Simulation summary

DFT (r2SCAN) predicts that Na3PdRh3O8 (#166) has an electron mass (in the ab plane) of 1.5 m_e and an electron mass (along c) of 1.9 m_e. DFT (r2SCAN) gives CuCd2V2O8 (#2) an electron mass (at 6° from a) of 4.2 m_e and an electron mass (at 14° from [1−1−1]) of 29 m_e. r²SCAN+rVV10 predicts that PdTeO3 (#12) has an electron mass (along b) of 0.63 m_e, an electron mass (at 19° from a) of 1.0 m_e and an electron mass (at 19° from the normal to the ab plane) of 5.7 m_e. r²SCAN+U predicts that LaCrWO6 (#163) has an electron mass (in the ab plane) of 6.3 m_e and an electron mass (along c) of 2.9 m_e. r²SCAN+rVV10 gives Ba2SeS (Pmmn) an electron mass (along b) of 0.41 m_e, an electron mass (along a) of 0.44 m_e and an electron mass (along c) of 0.45 m_e. r²SCAN+rVV10 gives Cs2ReI4Br2 (C2/m) an electron mass (at 22° from [101]) of 4.7 m_e, an electron mass (along b) of 6.4 m_e and an electron mass (at 16° from [10−1]) of 22 m_e. r²SCAN+U gives V4O7F5 (#1) an electron mass (at 3° from [111]) of 1.6 m_e and an electron mass (at 23° from the normal to the bc plane) of 4.9 m_e. r²SCAN+rVV10 gives ordered Rb0.5K1.5AuBi (#6) an electron mass (along b) of 0.20 m_e, an electron mass (at 8° from the normal to the bc plane) of 0.60 m_e and an electron mass (at 8° from c) of 0.68 m_e. r²SCAN+rVV10 predicts that C7H16N8O4S2 (#5) has an electron mass (along b) of 4.5 m_e. r²SCAN+rVV10 gives CdSb2F8 (#12) an electron mass (along b) of 0.70 m_e, an electron mass (at 18° from c) of 1.1 m_e and an electron mass (at 18° from the normal to the bc plane) of 6.2 m_e. r²SCAN+rVV10 gives Li2CdPuCl8 (#10) an electron mass (along [101]) of 2.0 m_e. DFT (r2SCAN) predicts that RbPtIrO6 (#149) has an electron mass (in the ab plane) of 0.86 m_e and an electron mass (along c) of 22 m_e.